Task: estimate the B2GP-PLYP-D3(BJ)//ωB97X-D3(BJ) result for gaseous CuI (name: copper monoiodide) (remark: not checked against measurements; probably a little low, as the bonds to iodine come out too short).
Answer: vertical first electron affinity 1.29 eV and vertical photodetachment energy of the anion 1.46 eV

Q: What does B2GP-PLYP-D3(BJ)//ωB97X-D3(BJ) give for gaseous TiOI (name: iodooxotitanium) (remark: not checked against measurements; not a one-electron transition, so may not be a spectrum's first strong band; probably a little low, as the bonds to iodine come out too short)?
A: The vertical first electron affinity is 1.36 eV.

Task: estimate the r2SCAN-D4//ωB97X-D3(BJ) result for gaseous GeMe2I (name: iododimethylgermanium) (remark: not checked against measurements; probably a little low, as the bonds to iodine come out too short).
Answer: vertical first electron affinity 1.24 eV and vertical photodetachment energy of the anion 2.60 eV

Q: What does r2SCAN-D4//ωB97X-D3(BJ) give for gaseous GeI4 (name: germanium tetraiodide) (remark: not checked against measurements; probably a little low, as the bonds to iodine come out too short)?
A: The vertical first electron affinity is 1.93 eV and the vertical photodetachment energy of the anion is 3.01 eV.

Task: estimate the r2SCAN-D4//ωB97X-D3(BJ) result for gaseous GeClI2 (name: chlorodiiodogermyl radical) (remark: not checked against measurements; probably a little low, as the bonds to iodine come out too short).
Answer: vertical first electron affinity 2.85 eV and vertical photodetachment energy of the anion 3.93 eV

Task: estimate the ωB97M-V//ωB97X-D3(BJ) result for gaseous SiBr4 (name: silicon tetrabromide) (remark: not checked against measurements).
Answer: vertical first electron affinity 0.01 eV, adiabatic electron affinity EA_ad 1.19 eV and vertical photodetachment energy of the anion 2.90 eV

Task: estimate the PBE0-D3(BJ)//ωB97X-D3(BJ) result for gaseous InMeI2 (name: diiodo(methyl)indium) (remark: not checked against measurements; probably a little low, as the bonds to iodine come out too short).
Answer: vertical first electron affinity 0.43 eV and vertical photodetachment energy of the anion 2.51 eV

Q: What does B2GP-PLYP-D3(BJ)//ωB97X-D3(BJ) give for gaseous MoCl3I (name: trichloroiodomolybdenum) (remark: not checked against measurements; probably a little low, as the bonds to iodine come out too short)?
A: The vertical first electron affinity is 1.93 eV and the vertical photodetachment energy of the anion is 3.27 eV.

Q: What does r2SCAN-D4//ωB97X-D3(BJ) give for gaseous LuBr (name: lutetium monobromide) (remark: not checked against measurements; includes a large, rough spin-orbit shift)?
A: The vertical first electron affinity is 0.59 eV.

Q: What does CCSD(T)//ωB97X-D3(BJ) give for gaseous ScCl2 (name: scandium dichloride) (remark: not checked against measurements; spin-contaminated; not a one-electron transition, so may not be a spectrum's first strong band)?
A: The vertical first electron affinity is 1.76 eV and the vertical photodetachment energy of the anion is 1.75 eV.

Task: estimate the B2GP-PLYP-D3(BJ)//ωB97X-D3(BJ) result for gaseous CHCl (name: chloromethylene) (remark: not checked against measurements; a ground state's spin is unsure).
Answer: vertical first electron affinity 0.94 eV

Task: estimate the ωB97M-V//ωB97X-D3(BJ) result for gaseous TeI3 (name: tellurium triiodide) (remark: not checked against measurements; probably a little low, as the bonds to iodine come out too short).
Answer: vertical first electron affinity 2.97 eV and vertical photodetachment energy of the anion 4.03 eV

Task: estimate the ωB97M-V//ωB97X-D3(BJ) result for gaseous Rh(CO)(NH3) (name: ammine(carbonyl)rhodium) (remark: not checked against measurements; unsure, as CCSD(T) disagrees).
Answer: vertical first electron affinity 0.37 eV, adiabatic electron affinity EA_ad 0.50 eV and vertical photodetachment energy of the anion 0.64 eV

Q: What does r2SCAN-D4//ωB97X-D3(BJ) give for gaseous Si3Cl8 (name: octachlorotrisilane) (remark: not checked against measurements)?
A: The vertical first electron affinity is 0.61 eV and the vertical photodetachment energy of the anion is 2.83 eV.

Task: estimate the ωB97M-V//ωB97X-D3(BJ) result for gaseous Ir(CO)(PF3) (name: carbonyl(trifluorophosphine)iridium) (remark: not checked against measurements; unsure, as CCSD(T) disagrees; includes a large, rough spin-orbit shift).
Answer: vertical first electron affinity 0.98 eV

Task: estimate the r2SCAN-D4//ωB97X-D3(BJ) result for gaseous InOI (name: iodooxoindium) (remark: not checked against measurements; probably a little low, as the bonds to iodine come out too short).
Answer: vertical first electron affinity 1.07 eV and vertical photodetachment energy of the anion 3.01 eV

Q: What does PBE0-D3(BJ)//ωB97X-D3(BJ) give for gaseous TiClI (name: chloroiodotitanium) (remark: not checked against measurements; probably a little low, as the bonds to iodine come out too short)?
A: The vertical first electron affinity is 1.37 eV.

Task: estimate the CCSD(T)//ωB97X-D3(BJ) result for gaseous Rh(CNMe) (name: (methyl isocyanide)rhodium) (remark: not checked against measurements; spin-contaminated).
Answer: vertical first electron affinity 0.31 eV

Task: estimate the r2SCAN-D4//ωB97X-D3(BJ) result for gaseous GeF2I2 (name: difluorodiiodogermane) (remark: not checked against measurements; probably a little low, as the bonds to iodine come out too short).
Answer: vertical first electron affinity 1.22 eV and vertical photodetachment energy of the anion 3.37 eV

Q: What does ωB97M-V//ωB97X-D3(BJ) give for gaseous Ru(allyl)I(CO)2 (name: (allyl)dicarbonyliodoruthenium) (remark: not checked against measurements; probably a little low, as the bonds to iodine come out too short)?
A: The vertical first electron affinity is 1.50 eV and the vertical photodetachment energy of the anion is 2.68 eV.

Task: estimate the r2SCAN-D4//ωB97X-D3(BJ) result for gaseous RhO3 (name: rhodium trioxide) (remark: not checked against measurements; the double hybrid and the other functionals disagree).
Answer: vertical first electron affinity 3.42 eV, adiabatic electron affinity EA_ad 3.57 eV and vertical photodetachment energy of the anion 3.67 eV

Q: What does CCSD(T)//ωB97X-D3(BJ) give for gaseous Ni(C2H4)(CO) (name: carbonyl(ethylene)nickel) (remark: not checked against measurements)?
A: The vertical first electron affinity is 0.22 eV.

Q: What does ωB97M-V//ωB97X-D3(BJ) give for gaseous ZrI4 (name: zirconium tetraiodide) (remark: not checked against measurements; probably a little low, as the bonds to iodine come out too short)?
A: The vertical first electron affinity is 1.86 eV and the vertical photodetachment energy of the anion is 2.38 eV.

Task: estimate the CCSD(T)//ωB97X-D3(BJ) result for gaseous PhCHO (name: benzaldehyde) (remark: not checked against measurements).
Answer: vertical first electron affinity -0.02 eV and vertical photodetachment energy of the anion 0.44 eV